At the PBEsol on HSE06 geometries level, an O vacancy (charge 0; 5.1 Å into the amorphous SiO2 from the interface; nearest its centre are Si at 1.3 Å, Si at 1.4 Å and O at 2.3 Å) in a stack of SiO2/Si(111) stack (remark: atoms' shifts narrowly missed their lab check; one small model of the interface) shows a defect-induced Si 2p BE shift in the initial-state approximation (one atom, 1.3 Å from the defect center) of -0.09 eV, a defect-induced Si 2p BE shift in the initial-state approximation (one atom, 1.4 Å from the defect center) of -0.14 eV, a defect-induced O 1s BE shift in the initial-state approximation (one atom, 2.3 Å from the defect center) of 0.07 eV, a defect-induced ΔE_B(O 1s) (initial state, one atom 2.4 Å from the defect center, lower of 2 distinct values there) of 0.02 eV, a defect-induced O 1s core-level binding energy shift (initial-state approximation, single atom at 2.4 Å from the defect centre, higher-valued of 2 groups there) of 0.11 eV and a defect-induced ΔE_B(O 1s) (initial state, one atom 2.5 Å from the defect center, lower of 2 distinct values there) of -0.05 eV. According to PBEsol on HSE06 geometries, a Si dangling bond (backed by three C) (charge -1; 0.5 Å into the 4H-SiC from the interface at the Si face (0001) of 4H-SiC; nearest its centre are Si at 0.0 Å, C at 2.0 Å and C at 2.0 Å) in a stack of SiO2 on 4H-SiC(0001) and (000-1) (model 2) (remark: atoms' shifts narrowly missed their lab check; one small model of the interface) has a defect-induced Si 2p BE shift in the initial-state approximation (one atom, 0.0 Å from the defect center) of -1.32 eV, a defect-induced ΔE_B(C 1s) (initial state, one atom 2.0 Å from the defect center, lower of 2 distinct values there) of -0.73 eV, a mean initial-state C 1s core-level shift (CLS) in binding energy due to the defect for 2 atoms at 2.0 Å from its centre (higher in value of 2 inequivalent sets there) of -0.63 eV, a defect-induced Si 2p XPS binding energy shift in the initial-state approximation, averaged over 2 atoms located 3.0 Å from the center of the defect of -0.53 eV, an average initial-state Si 2p BE shift due to the defect for the 3 atoms in the lower-valued of 2 groups 3.1 Å from its center of -0.50 eV and a defect-induced Si 2p core-level binding energy shift (initial-state approximation, single atom at 3.1 Å from the defect centre, higher-valued of 2 groups there) of -0.46 eV.